Simulation summary

Compound; Space group; System; Functional; Theoretical band gap [eV]
cubic Ir3Cr; Pm-3m, no. 221; +2.25% shear strain between [110] and [001]; DFT (PBEsol); 0.00